DFT results

- amorphous oxide with a metal composition of In:Ga:Zn = 1:3:6, O atom (neighbours Zn at 1.86 Å (which has 3 O), Zn at 1.88 Å (3 O), Zn at 1.97 Å (4 O); 2.98 Å from the defect) at an O vacancy (charge +1; the missing O was bonded to 4 Zn; nearest metals Zn at 1.9 Å, Zn at 2.0 Å, Zn at 2.3 Å, Zn at 2.5 Å and Zn at 2.6 Å): HSE06 on r²SCAN geometries (remark: not checked against measurements; a learned potential made the glass; it may ionize in a larger cell; this form is never the stable one in HSE06) ¹⁷O a_iso -62.7 MHz, ¹⁷O hyperfine tensor eigenvalue closest to zero -56.4 MHz, principal value of A(¹⁷O) with the second-largest magnitude -56.8 MHz, largest-magnitude ¹⁷O A-tensor principal component -75.0 MHz
- amorphous InGaZnO4, O atom (neighbours Ga at 1.89 Å (which has 4 O), Zn at 1.99 Å (4 O), Zn at 2.12 Å (4 O), In at 2.25 Å (4 O); 5.79 Å from the defect) at an O vacancy holding one H (charge 0; as H on metal; the missing O was bonded to 2 In and 1 Ga; nearest metals Ga at 2.1 Å, Ga at 2.3 Å, In at 2.5 Å, In at 2.7 Å and In at 3.4 Å): LAK on r²SCAN geometries (remark: not checked against measurements; a learned potential made the glass; it may ionize in a larger cell; this form is never the stable one in HSE06) ¹⁷O a_iso -150 MHz, ¹⁷O hyperfine tensor eigenvalue closest to zero -139 MHz, principal value of A(¹⁷O) with the second-largest magnitude -139 MHz, largest-magnitude ¹⁷O A-tensor principal component -170 MHz